| Crystal | Case | Theory | Remark | Result |
|---|---|---|---|---|
| a Ga dangling bond (backed by three N) near the interface of SiO2 on the polar faces of Al0.25Ga0.75N | 0.6 Å into the Al0.25Ga0.75N from interface 1, the metal face, (0001), of Al0.25Ga0.75N against SiO2, total charge 0, reaction: among the atoms of Ga-H + NH3, a step that breaks Ga-H, Ga-O and N-H and forms Al-N, Al-H, Ga-O and H-H | HSE06 | one path at one site in one model; a more direct path may be much lower; the H2 is bound to the site; not checked against measurements | forward energy barrier 1.99 eV; reverse energy barrier 0.79 eV |
| oxygen vacancy (V_O) close to the interface of gallium-terminated GaAs(001) with HfO<sub>2</sub> | 0.1 Å into the GaAs from interface 1, the upper cation-terminated (001) face of GaAs against HfO2, total charge +1, reaction: H in the O vacancy → the vacancy + H on a nearby anion | HISS | one path at one site in one model; not checked against measurements | forward energy barrier 1.70 eV; reverse energy barrier 1.28 eV; reaction energy 0.42 eV |
| near-interface Si dangling bond with two Si and one Ge back-bonds at SiO<sub>2</sub> on Si-strained Si<sub>0.5</sub>Ge<sub>0.5</sub>(001) | 0.8 Å into the Si0.5Ge0.5 from interface 2, total charge 0, reaction: Si-H + NH3 → Si-NH2 + H2 | HISS | one path at one site in one model; may include a change elsewhere in the stack; not checked against measurements | forward energy barrier 1.03 eV; reverse energy barrier 1.05 eV; reaction energy -0.02 eV |
| non-defective Si-O bond near the SiO<sub>2</sub>-on-4H-SiC interface (polar faces, model 3) | 0.2 Å into the amorphous SiO2 from interface 1, the Si face, (0001), of 4H-SiC against SiO2, total charge 0, reaction: Si-O + NH3 → Si-NH2 + H-O | HISS | one path at one site in one model; the bonds that change differ from those named; not checked against measurements | forward energy barrier 2.23 eV; reverse energy barrier 1.19 eV; reaction energy 1.04 eV |
| N DB with two Si back bonds near the Si<sub>3</sub>N<sub>4</sub>/(001) Si interface | 1.6 Å into the amorphous Si3N4 from interface 1, total charge +1, reaction: N-H → bare N + H in a nearby bond | r²SCAN | one path at one site in one model; the bonds that change differ from those named; a carrier stays in the bands, so the reacting atoms have another charge; not checked against measurements | forward energy barrier 2.30 eV |
| regular Al-O bond near the interface of Al<sub>2</sub>SiO<sub>5</sub>-covered GaN(0001) | 1.4 Å into the amorphous Al2SiO5 from interface 1, the Ga face, (0001), of GaN against Al2SiO5, total charge 0, reaction: among the atoms of Al-O + HF, a step that breaks O-H, O-Al, O-Al, Al-F, Al-O and Al-F and forms O-H, Al-O, Al-F and Al-O | r²SCAN | one path at one site in one model; a more direct path may be much lower; an end point may not be fully relaxed; more than one step, with one saddle converged; not checked against measurements | forward energy barrier 1.04 eV |
| three-coordinated Si defect (2 × Si, 1 × O neighbors) near the interface of Si(001) with HfSiO<sub>4</sub> | 0.6 Å into the Si from interface 2, the lower (001) face of Si against HfSiO4, total charge 0, reaction: Si-H → H in one of that atom's back bonds | HSE06 | one path at one site in one model; this method missed its lab check | forward energy barrier 2.11 eV; reverse energy barrier 0.12 eV; reaction energy 1.99 eV |
| an N dangling bond (backed by three Al) near the interface of Al2O3 on Al0.25Ga0.75N(0001) | 1.1 Å into the Al0.25Ga0.75N from interface 2, the N face, (000-1), of Al0.25Ga0.75N against Al2O3, total charge 0, reaction: N-H + H′2 → N-H′ + HH′ | r²SCAN | one path at one site in one model; not checked against measurements | forward energy barrier 1.98 eV; reverse energy barrier 1.98 eV; reaction energy 0.00 eV |